First-principles data

At the HSE06 level, BiCu$_2$Te$_2$ (No. 194) shows a bandgap calculated with spin–orbit coupling (SOC) of 0.00 eV.
At the r2SCAN+U level, MnTiO3 (Pnma) shows an electron effective mass for density of states calculations of 1.7 m₀, a conduction band effective density of states N$_c$ at 300 K of 5.8e+19 cm⁻³, a CB1–CB2 separation within the CBM spin channel of 0.02 eV, an effective mass of a hole (m*$_h$) of 4.7 m₀, a valence-band density-of-states effective mass of 10 m₀ and a N$_V$ (300 K) of 8.5e+20 cm⁻³.
According to r2SCAN+rVV10, Ba$_3$GaSb$_3$ (No. 62) has a theoretical smallest same-k valence-to-conduction gap with SOC of 0.38 eV.
According to r2SCAN, V2Fe2Au (P4/mbm) has an electronic density of states N(E$_F$) with SO coupling of 0.68 per eV per atom.
According to r2SCAN+U, MgFeVO$_4$ (No. 76) has a mean net atomic charge of Mg from Bader analysis of 1.75 e, a mean net atomic charge of Fe from Bader analysis of 1.89 e, a mean net atomic charge of V from Bader analysis of 1.96 e and a mean net atomic charge of O from Bader analysis of -1.40 e.
At the r2SCAN+rVV10 level, RbPbPS$_4$ (No. 62) shows a theoretical E$_g$ (direct) of 2.72 eV and a bandgap calculated with spin–orbit coupling (SOC) of 2.52 eV.
According to r2SCAN, BaMgAu$_2$Al (No. 119) has a bandgap calculated with spin–orbit coupling (SOC) of 0.00 eV.
According to r2SCAN, GdYCF$_2$ (No. 156) has an energy above the convex hull of 1 meV atom⁻¹, a crystal binding energy relative to isolated atoms of 6.15 eV/atom and a volumetric mass density of 6.52 g/cm^3.
According to r2SCAN+rVV10, vanadium(IV) selenide (No. 194) has an interband contribution to ε$_2$ at 3 eV of 9.2 and an interband contribution to ε$_2$ at 5 eV of 8.3.
At the r2SCAN+rVV10 level, KAgPuSe3 (Cmcm) shows a d$_{NN}$(Ag–Se) of 2.58 angstrom, a d$_{NN}$(Pu–Se) of 2.85 angstrom and a d$_{NN}$(K–Se) of 3.29 angstrom.
According to r2SCAN+rVV10, La$_2$ZnSb$_4$ (No. 115) has an abs. cross section per particle volume (small sphere in water, 400–700 nm) of 12 μm²/μm³ and an abs. cross section per particle volume (small sphere in water, 700–1350 nm) of 8.4 μm²/μm³.
According to r2SCAN+rVV10, K$_2$PdP$_2$ (No. 63) has an EFG V$_{zz}$ (P) of 4.15 ×10²¹ V/m² and a η of the EFG at P of 0.27.